the gas-phase ion-pair formation e⁻ + ZrCl4(NMe3) → ZrCl4⁻ + NMe3⁺ + e⁻ | B2GP-PLYP-D3(BJ)//ωB97X-D3(BJ) (remark: not checked against measurements) | reaction threshold energy from thermochemistry at 0 K 7.32 eV
S-site Sb in free-standing 1T-SnS2 single layer | HSE06 (remark: not checked against measurements) | formation enthalpy of the neutral defect relative to solid Sb and α-S 2.38 eV
bare rutile TiO2(110), ordered monolayer of the thiol C4H10S (R-SH → RS* + H*, R = butyl, H* on a surface anion), 2.61 molecules per nm², 1 per cell | rev-vdW-DF2 (remark: this kind of calculation missed its lab check; sensitive to the slab's thickness; such tilts were far too large) | cant angle of the chains from the surface normal 61 deg
monoclinic hafnia, V_O, O site with CN = 4, charge q = 0, n_def = 1×10²⁰ cm⁻³ | PBEsol (partly with r2SCAN force constants) + T-matrix and Boltzmann transport (remark: the same calculation in r2SCAN missed its lab check; the host's anharmonic force constants fit less well than usual; a lower structure may have been missed; this charge state may not be the stable one) | mean phonon relaxation rate due to defect scattering at 1.5 THz 0.87 ns⁻¹ | mean phonon relaxation rate due to defect scattering at 2 THz 3.2 ns⁻¹ | mean phonon relaxation rate due to defect scattering at 3 THz 15 ns⁻¹ | mean phonon relaxation rate due to defect scattering at 4 THz 21 ns⁻¹ | mean phonon relaxation rate due to defect scattering at 6 THz 19 ns⁻¹ | mean phonon relaxation rate due to defect scattering at 8 THz 17 ns⁻¹
hydroxylated monoclinic ZrO2(-111), with 4.5 bridging OH per nm², O atom (in C6H18N3O3Zr; bonded to 2 O) of the adsorbed product of the step O-Zr(NMe2)3* + O3 → O-Zr(NMe2)2(NMeCH2-OOOH)* (earlier: Zr(NMe2)4 binds at O-H and loses NMe2 as HNMe2), coverage 0.75 per nm² | PBEsol ΔSCF on r2SCAN+rVV10 geometries (remark: its lab check passed, but had no case like this; the product may have lower forms; less sure, as electrons probably drifted into a level that the hole pulls down) | O 1s BE (vs. E_vac of the adsorbate-free surface, one-point calibration to experiment) 539.53 eV | XPS chemical shift of O 1s from the substrate component 4.70 eV
clean Si(001)-2×1, calculated in a cell of four dimers, neutral C atom on Si's site, simulation box cross-sectional area: 1.18 nm2 | r2SCAN+rVV10 (remark: its k-points omit Γ, so the gap may be too wide) | calculated gap of the thin slab with its surface states (with C in the sixth atomic layer) 0.47 eV | calculated gap of the thin slab with its surface states (with C in the ninth atomic layer) 0.45 eV
Zr5Al4 intermetallic in P6_3/mcm, r2SCAN lattice parameters and atomic positions | PBEsol | areal ballistic conductance for transport normal to the (0001) plane 0.519 ×10¹⁵ S/m² | areal ballistic conductance for transport normal to the (10-10) plane 0.287 ×10¹⁵ S/m² | areal ballistic conductance for transport normal to the (11-20) plane 0.287 ×10¹⁵ S/m² | areal ballistic conductance for transport normal to the (10-11) plane 0.475 ×10¹⁵ S/m²
gaseous Zr(OtBu)⁺, triplet, cation of: (tert-butoxo)zirconium | B2GP-PLYP-D3(BJ)//ωB97X-D3(BJ) (remark: the singlet is spin-contaminated, so the true gap is probably about twice this) | singlet energy relative to the triplet (without ZPE) 0.21 eV
reaction In(PH3)(g) → In(g) + PH3(g) | PBE0-D3(BJ)//ωB97X-D3(BJ) (remark: not checked against measurements) | bond dissociation energy at 0 K 0.17 eV
HNEt2 adsorbed on amorphous Al2O3 with 7.2 OH per nm², associative (non-dissociative) adsorption at 0.90 nm⁻² | r2SCAN+rVV10 (remark: one small patch, and a learned potential made the glass; the surface is metastable, as it has a lower form) | shortest adsorbate–surface N–Al distance 2.08 Å | maximum change in C–N bond length upon adsorption 0.040 Å | maximum change in C–H bond length upon adsorption -0.013 Å
Si(111) terminated with one Br per outermost Si atom, etch step (*Si)3SiBr + Br2(g) → (*Si)2SiBr2 + *SiBr (Br2 breaking the Si-Si back bond), periodic surface cell, 1.15 nm² in area | r2SCAN+rVV10 (remark: not checked against measurements; an adsorbed atom ends beneath the surface) | energy of reaction at the most stable site found, referenced to the separated reactants 3.13 eV
CH(a) → C(a) + H(a) step on an Al3Ta(110) slab with Al termination | rev-vdW-DF2 (remark: this method missed its lab check) | activation barrier relative to the adsorbed reactant 1.82 eV